4H-Ge (P63/mmc), (0001) surface, 20.0 Å film, hydrogen-capped by HSEsol -> ionization energy 4.7 eV
TiHfCN (R3m, rhombohedral), V_C⁰ defect, 28-atom simulation cell by r²SCAN -> mean outward shift of the defect site's first shell of neighbours 0.103 Å, largest shift of a host atom 0.138 Å
Ti3MoN2(010) slab (Imm2, orthorhombic), 8.3 Å thick layer by PBEsol -> surface energy 2.1 J/m2
GeSb2SeTe3 (R3m, rhombohedral), nanosheet, number of layers: 1 by HSE06 (remark: doubtful) -> electron affinity 4.8 eV
Bi2CoAlO6 (Pmm2), neutral O vacancy (next to 1 Al), 30-atom cell by rev-vdW-DF2 (remark: not the ground state) -> mean outward shift of the defect site's first shell of neighbours 0.864 Å, largest shift of a host atom 0.864 Å
TaVWN3 (P-6) by PET-OMat-S (machine-learned potential) -> shear modulus (Hill average) 128.6 GPa, Young's modulus (Hill average) 336.6 GPa, elastic constant C11 441.9 GPa, elastic constant C12 247.3 GPa, elastic constant C13 166.1 GPa, elastic constant C33 599.4 GPa
boron nitride (P-6m2, hexagonal) by PET-OMat-S (machine-learned potential) (remark: doubtful: it includes the strain energy of another functional's geometry) -> energy of formation -1.3 eV/atom; vs experiment: BN (hexagonal, P63/mmc): formation enthalpy = -60.2 kcal/mol (298 K, fluorine combustion calorimetry)
beta-ZrSi (Cmcm), (001) surface, 9.4 Å film by PBE -> density of states within about 0.2 eV of the Fermi level 0.327 states/eV per atom